DFT results

Within r2SCAN meta-GGA, the crystalline Ta$_{3}$Ir–a-Al$_{2}$O$_{3}$ interface, with 4.5 interfacial O atoms per nm² (remark: a learned potential made the glass) is found to have a Φ$_{m}$ of the separated electrode of 4.744 eV and a W$_{sep}$ (unrelaxed) of 2.299 J/m^2.
Within r²SCAN+rVV10, Cu3Au-type VIr$_{3}$(100)/orthorhombic strontium pyrotantalate (010) (remark: this method failed a lab check: work of separation) is found to have a work of separation of 1.59 J/m^2.
Within r²SCAN+rVV10, rhodium(001) deposited on rock salt-structured sodium fluoride (001) (remark: this method failed a lab check: a work of adhesion's change between two substrates) is found to have a work of separation of 0.47 J/m^2, an adhesion energy W$_{ad}$ (capped at twice the metal's surface energy) of 0.47 J/m^2 and a contact angle θ of 148 degrees.
Within r²SCAN with HSE06 band edges, 4H-SiC(000-1) contacted by ZrBi (remark: this method failed its lab check) is found to have a barrier height Φ$_{Bn}$ of 1.51 eV and a barrier height Φ$_{Bp}$ of 1.62 eV.
TiNi on Si(110) was studied in r²SCAN with HSE06 band edges (remark: this method failed its lab check), where its barrier height Φ$_{Bn}$ equals 0.44 eV and its barrier height Φ$_{Bp}$ equals 0.68 eV.
Within r²SCAN+rVV10 with dielectric-dependent hybrid r²SCAN band edges, cubic germanium(110) with a cubic aluminum arsenide (110) overlayer, lattice match 2 (remark: this method missed its lab check) is found to have a VBO (film − the substrate) of -1.30 eV and a CBO (film − the substrate) of 0.33 eV. In experiments on the interface of Ge with AlAs, the valence band offset is 0.95 eV (in size, amorphous Ge deposited on AlAs(110), photoemission) and the conduction band offset is 0.55 eV (AlAs's edge is the higher, 300 K).
Within r²SCAN+rVV10 with HSE06 band edges, P63/mmc MoS2(0001) on P21/c XeF4(10-2) is found to have a VBO (film − the substrate) of 3.91 eV and a CBO (film − the substrate) of 0.70 eV.
Se in place of Si at the interface of NiSi(212) on Si(001) (1.69×10¹⁴ per cm²) was studied in HSE06 hybrid DFT (remark: the contact is strongly strained; an idealized interface; the same calculation in r2SCAN failed its lab check), where its segregation energy relative to bulk silicon equals -1.59 eV, its energy to transfer the dopant from the NiSi interior to the interface equals -1.32 eV and its partition energy ΔE$_{part}$ (NiSi − Si) equals -0.27 eV.
Within r²SCAN+rVV10, cubic barium selenide (100)/tetragonal rubidium azide (112) is found to have a work of separation of 0.39 J/m^2, a shortest interfacial contact distance of 2.78 Å and a potential step due to the interface dipole of 0.83 eV.
Within r²SCAN+rVV10 with HSE06 band edges, orthorhombic sodium tetrafluoroaluminate (010) with a cubic silicon(100) overlayer is found to have a VBO (film − the substrate) of 5.03 eV and a CBO (film − the substrate) of -3.15 eV.
Within r²SCAN+rVV10, P4/mmm TaRu(101) on Fm-3m Pd(110) is found to have a work of separation of 4.80 J/m^2, a shortest interfacial contact distance of 2.41 Å and a contact potential difference Φ(film) − Φ(substrate) of -0.31 eV.
Within r²SCAN with HSE06 band edges, Al on BeTe(110) (remark: this method failed a lab check: a barrier's change between two contacts on one III–V crystal; this method failed a lab check: a barrier's change between two nitrides or other such compounds on Si or Ge) is found to have a barrier height Φ$_{Bn}$ of 1.22 eV and a barrier height Φ$_{Bp}$ of 1.19 eV.
hexagonal molybdenum phosphide (10-10)/orthorhombic Ba$_{2}$ZnSb$_{2}$(010) was studied in r²SCAN+rVV10, where its shortest interfacial contact distance equals 2.85 Å and its potential step due to the interface dipole equals 2.64 eV.
Within r2SCAN meta-GGA, AlGaN$_{2}$(000-1) contacted by titanium disilicide is found to have an interfacial energy per unit area (γ$_{int}$) of 0.00 J/m^2.
Within r²SCAN+rVV10 with HSE06 band edges, the L12 trinickel silicide (100)/tetragonal BST50(110) [perovskite (100)] interface (remark: this method failed a lab check: a barrier's change between two metals on one substrate) is found to have a barrier height Φ$_{Bn}$ of 0.40 eV and a barrier height Φ$_{Bp}$ of 2.90 eV.
Within r²SCAN+rVV10 with HSE06 band edges, the tungsten(100)/ML WSi$_{2}$N$_{4}$ junction (remark: this method failed a lab check: a barrier's change between two contacts, against spectra) is found to have a barrier height Φ$_{Bn}$ of 0.30 eV and a barrier height Φ$_{Bp}$ of 2.394 eV.